Calculated properties

cubic langbeinite-type Cd2K2O12S3, (111) face by DFT (r2SCAN) (remark: perhaps lowered by a distortion) => surface energy 0.64 J/m2
GaGePSi in R3m, (01-18) face by DFT (r2SCAN) (remark: may be polar) => surface energy 1.16 J/m2